(112) ordered ZnSe0.5S0.5 surface in No. 115 by r2SCAN => valence band maximum below the vacuum level 6.10 eV
In2SnBi2 in No. 12 by r2SCAN+rVV10 => modulus of rigidity (G) 8 GPa, Young's modulus E 23 GPa
(331) zinc-blende GaSb surface by r2SCAN+rVV10 (remark: may be polar) => surface energy per unit area 0.85 J/m2
In3Te2 in No. 166 by r2SCAN => V/N 31.1 A^3/atom
Ti4C3S in No. 194 by r2SCAN+rVV10 => E_form -1.23 eV atom⁻¹
K2Bi8Se13 in No. 12 by HSE06 => calculated direct gap Eg^dir 1.47 eV [measured: K2Bi8Se13 (β, P21/m): band gap = 0.59 eV (298 K)]
SmNi2Ge2 in No. 139, spin-orbit: if heavy by r2SCAN => logarithmic average phonon frequency ω_log 11.9 meV, clean-limit λL (r2SCAN, SOC-corrected where applicable) 49 nm, clean-limit coherence length (r2SCAN, with any SOC correction) 728 nm, λ⟨ω²⟩ (r2SCAN, with any SOC correction) 115 meV²
PdAu7 in Fm-3m by r2SCAN with the coupling to phonons => Sommerfeld constant γ from r2SCAN 5.90 mJ/(mol K²)
(131) CaCoSi2 surface in No. 63, NSP calculation by r2SCAN => work function φ 3.88 eV
ScB3O6 in No. 5 by r2SCAN => E_form -2.88 eV atom⁻¹
ordered Mg0.25Cd0.75Se in No. 121 by r2SCAN => crystal density 4.99 g cm⁻³, energy relative to competing phases 3 meV/atom, atomisation energy per atom 2.82 eV atom⁻¹
Sc2Ni3P4 in No. 115 by r2SCAN => V/N 13.9 A^3/atom
Li2O in Fm-3m by r2SCAN => crystal density 2.08 g cm⁻³, energy relative to competing phases -734 meV/atom, atomisation energy per atom 3.98 eV atom⁻¹ [measured: density = 2 g/cm³ (293 K), cohesive energy = 4.01 eV per atom (heats of formation)]
orthorhombic Ca2Ge by HSE06 with spin-orbit coupling where it matters, averaged at 300 K, over all directions => avg. mh* at the HSE06 level 0.384 m₀
HfZr2Se6 in No. 164 by r2SCAN+rVV10 => crystal density 6.04 g cm⁻³, energy relative to competing phases 1 meV/atom, atomisation energy per atom 5.43 eV atom⁻¹
orthorhombic Y2TiO5 in Pnma by HSE06 => lattice thermal conductivity along the a axis at 300 K from the Boltzmann transport equation with HSE06 5.78 W/m·K, phononic thermal conductivity κph parallel to the crystallographic b axis at 300 K from the BTE at the HSE06 level 9.77 W/m·K, lattice thermal cond. κ_latt ∥ c (T = 300 K, HSE06, Boltzmann eq.) 6.25 W/m·K, Λ50 at 300 K (phonon BTE, HSE06) 54.0 nm, isotropic average of κl at 300 K in the absence of isotopic disorder (HSE06 Boltzmann transport calculation) 7.29 W/m·K, τ_4ph⁻¹/τ_tot⁻¹ for heat-carrying phonons at T = 300 K (HSE06, Boltzmann equation) 2.9 %
CaGeO3 wollastonite by HSE06 => calculated direct gap Eg^dir 5.55 eV, calculated band-gap energy (incl. SOC) 5.42 eV
(001) KI3 surface in No. 62 by r2SCAN => surface energy per unit area 0.09 J/m2
antiperovskite Ti3AlN, temperature: 300 by self-consistent phonons (a learned potential corrected by r2SCAN, on DFT's structure as the potential relaxed it when warm) => lowest temperature of dynamical stability from SCPH with an r2SCAN-corrected MLIP 2080 K
calcite LuBO3, gap: HSE06, wavelength: 470, thickness: 500 by r2SCAN with independent particles and HSE06's gap => spread of the absorption onset energy E_onset between polarisations 0.06 eV, absorption coefficient at 470 nm 0.00 per μm, maximum theoretical power conversion efficiency (PCE) of a solar absorber layer 500 nm thick 0.0 %, independent-particle electronic dielectric constant 3.16, Abbe value 66.5
double perovskite Cs2NaHoCl6 by r2SCAN+rVV10 => crystal density 3.71 g cm⁻³, energy relative to competing phases -30 meV/atom
Ti5CuBi3 in No. 193 by r2SCAN, from the optical spectrum => free-carrier plasma energy 2.51 eV
(001) Pd3Pt2 surface in No. 139 by r2SCAN => work function φ 5.04 eV
La6Ir2Pt in No. 162 by r2SCAN => crystal density 7.70 g cm⁻³, energy relative to competing phases 33 meV/atom, atomisation energy per atom 5.56 eV atom⁻¹, DOS at the Fermi level 0.75 per eV per atom
La2FeGaO6 in No. 14 by r2SCAN+U => site magnetic moment (max.) 3.99 Bohr magnetons, magnetisation μ0M 0.00 T, ferromagnetic stabilization energy relative to the lowest competing magnetic order -21 meV per magnetic atom
ZnGeAsP in I212121 by Boltzmann equation in r2SCAN => wave-like tunneling fraction of the lattice thermal conductivity at 300 K from the Boltzmann transport equation with r2SCAN 0.43 %, anisotropy factor κ_lat(max)/κ_lat(min) at T = 300 K from the BTE with the r2SCAN meta-GGA 1.05, smallest principal value of the lattice thermal conductivity tensor at 300 K from the Boltzmann transport equation with r²SCAN 22.28 W/m·K, average phonon linewidth-to-frequency ratio at 300 K from the Boltzmann transport equation with r2SCAN 0.74 %, orientation-averaged phonon thermal conductivity at 300 K from r²SCAN Boltzmann transport calculations 22.66 W/m·K
Tb5S7 in No. 12 by Meep, on r2SCAN+rVV10 => WGP extinction ratio at 193 nm 29.5 dB, wire-grid transmittance T at λ = 193 nm 27 %
(023) CIF3 surface in No. 64 by r2SCAN+rVV10 => surface energy per unit area 0.11 J/m2
Y2Cu2Ge3 in No. 63 by r2SCAN => compression modulus 100 GPa
NaIn2Ga in No. 123 by r2SCAN+rVV10 => magnetic moment 0.00 μB/atom
Hf2Ta2C3 in No. 12 by the Boltzmann equation for a metal (on r2SCAN's electron-phonon coupling, with PBEsol's spin-orbit correction) => electron mean free path λ at 300 K (r2SCAN, with any SOC correction) 8.3 nm, phonon-limited electrical resistivity at 300 K 23.26 μΩ·cm, r2SCAN resistivity of a square wire of width 8 nm at 300 K, including any spin-orbit correction 31.7 μΩ·cm, τ_Drude (300 K, r2SCAN, SOC-corrected where applicable) 14.5 fs, resistivity along the most resistive direction divided by that along the least resistive (r²SCAN, any spin-orbit correction included) 2.01, ρph(300 K) along the best-conducting direction (r2SCAN, SOC-corrected where applicable) 16.18 μΩ·cm
CsGdZnO3 in Cmcm by HSE06, on the structure from r2SCAN => high-frequency dielectric constant 3.32